Simulation summary

Ba2Y9P8 (#164) was studied in r2SCAN+rVV10 (remark: the magnetic order is undecided), where its maximum local moment m_max equals 0.18 Bohr magnetons, its volume magnetization μ0M equals 0.01 T, its abs((N_↑ − N_↓)/(N_↑ + N_↓)) at EF equals 29 % and its ferromagnetic stabilization energy relative to the lowest competing magnetic order equals 0.0 meV per magnetic atom. Sc9Al3O2 (#164) was studied in r2SCAN, where its maximum local moment m_max equals 0.24 Bohr magnetons, its volume magnetization μ0M equals 0.17 T, its abs((N_↑ − N_↓)/(N_↑ + N_↓)) at EF equals 13 % and its ferromagnetic stabilization energy relative to the lowest competing magnetic order equals 6 meV per magnetic atom.